Calculations on ordered Cd₀.₂₅Mg₀.₂₅Zn₀.₅O in Pm with MACE-MPA-0 (machine-learned potential) yield a volume per atom of 13 Å3/atom. With PBE, we obtain for a neutral S-on-Be antisite in BeZnS2 in P3m1 (under -3% of biaxial strain in the (0001) plane, 36-atom cell) an average displacement of first-nearest-neighbor atoms away from the defect site of 0.281 angstrom and a maximum change in position of a host atom of 0.322 angstrom. Calculations on NiCoTiSi₆(100) surface in I4mm (5.4 Å thin film) with r2SCAN (remark: doubtful: it includes the strain energy of another functional's geometry) yield a surface energy per unit area of 1.6 J/m2. Calculations on a freestanding sheet of GeSb₂S₂Te₂ in R3m (1 monolayer) with rev-vdW-DF2 yield a calculated VBM–CBM gap of 0.5 eV. With PBEsol, we obtain for Al substituting for Zr in Zr2GeSiO8 in P-4m2 (1 in 4) (remark: doubtful) a substitution energy of 3.8 eV. Calculations on Pt₂Si₃(0001) surface in P6₃/mmc (12.0 Å thin film) with PBEsol yield an electron work function of 4.4 eV. With LDA, we obtain for ordered Hf₀.₅Ti₁.₅CN in Pmm2 a DOS within ~0.4 eV of E_F of 0.267 states/eV per atom. Calculations on ordered Al₀.₆Ga₀.₄As₀.₂Sb₀.₈ in Cm with PBE yield a m_e* of 0.05 m_e.